Computed values

Pt3Ni4 (R3m) was studied in OFR2, where its DOS within ~0.4 eV of EF equals 1.263 states/eV per atom, its spin polarization P close to the Fermi level equals -54.42 % and its highest spin moment of any atom equals 0.870 μB.
Within MS-B86bl, trigonal Pd2LaBaAs2 (No. 164) is found to have a DOS within ~0.4 eV of EF of 0.328 states/eV per atom.
Within MS2, tetragonal AuIrTi4 (No. 123) is found to have a DOS within ~0.4 eV of EF of 0.519 states/eV per atom.
Within r2SCAN+D3(BJ), tetragonal ZnAu4Sr2Si3 (No. 115) is found to have a DOS within ~0.4 eV of EF of 0.366 states/eV per atom.
A selenium-on-tellurium substitution (SeTe) in cubic La3Te4 (No. 220) (substitution level 1/16) was studied in optPBE-vdW, where its DOS within ~0.4 eV of EF equals 0.928 states/eV per atom.
A magnesium-on-sulfur substitution (MgS) (site 1 of 3) in triclinic Cu2C3S3 (No. 2) (substitution level 1/12) was studied in WC, where its DOS within ~0.4 eV of EF equals 0.163 states/eV per atom.
Within r²SCAN, a neutral nickel-site vacancy (VNi) (next to 5 Co and 7 Ni) in orthorhombic Ni5Co7 (No. 25) (supercell size: 36 atoms) is found to have a DOS within ~0.4 eV of EF of 0.965 states/eV per atom, a spin polarization P close to the Fermi level of -73.83 %, a total magnetization of the cell of 47.95 μB and a highest spin moment of any atom of 1.952 μB.
An indium-on-germanium substitution (InGe) in a sheet of SnGeTe3 (substitution level 1/6) was studied in GGA-PBEsol (remark: doubtful: the average over energy may be far from the value at the Fermi level itself, and can even change the other way), where its DOS within ~0.4 eV of EF equals 0.391 states/eV per atom.
A lead-on-titanium substitution (Pb_Ti) (site 1 of 6) in monoclinic V2Ti6CN3 (No. 8) (substitution level 1/18) was studied in r²SCAN, where its DOS within ~0.4 eV of EF equals 0.624 states/eV per atom.
Within GGA-PBEsol, a lead-on-titanium substitution (PbTi) in tetragonal Au2Ti (No. 139) (substitution level 1/9) is found to have a DOS within ~0.4 eV of EF of 0.664 states/eV per atom, a spin polarization P close to the Fermi level of 17.15 %, a total magnetization of the cell of 2.075 μB and a highest spin moment of any atom of 0.258 μB.
tetragonal Fe2CrCSn (No. 123) was studied in AM05, where its DOS within ~0.4 eV of EF equals 0.960 states/eV per atom, its spin polarization P close to the Fermi level equals -19.71 % and its highest spin moment of any atom equals 1.197 μB.
rhombohedral Ag7MgAu4Pt4 (No. 160) was studied in r²SCAN (remark: doubtful), where its DOS within ~0.4 eV of EF equals 0.384 states/eV per atom.
An oxygen-on-nitrogen substitution (ON) in monoclinic Zr2Hf5N2 (No. 12) (substitution level 1/8) was studied in r²SCAN, where its DOS within ~0.4 eV of EF equals 0.798 states/eV per atom.
Within r2SCAN+SOC, a nickel-on-platinum substitution (NiPt) in monoclinic InPt2Ca2 (No. 15) (x_Ni = 8.33%) is found to have a DOS within ~0.4 eV of EF of 0.379 states/eV per atom.
Within HSE06+D3(BJ), trigonal Ti3Se5Te (No. 157) is found to have a DOS within ~0.4 eV of EF of 0.194 states/eV per atom.
Within GGA-PBEsol, a hafnium-on-scandium substitution (Hf_Sc) (14-fold site) in tetragonal Ru4VSc3 (No. 123) (substitution level 1/12) is found to have a DOS within ~0.4 eV of EF of 0.593 states/eV per atom.